Computed values

| Crystal | Space group | Case | Functional | Result |
|---|---|---|---|---|
| Zn₂Al₃InO₈ | R-3m | - | DFT-PBEsol | lowest optical phonon at the zone centre (negative if imaginary) 134.2 cm⁻¹; mean electronic relative permittivity 3.814; long-wavelength refractive index (mean over directions) 1.953; birefringence (extraordinary less ordinary index) 0.085 |
| Mg₄ZnSe₅ | R3m | cell parameters taken from Mg₄ZnS₅ | DFT-HSE06 | lowest optical phonon at the zone centre (negative if imaginary) 21.58 cm⁻¹ |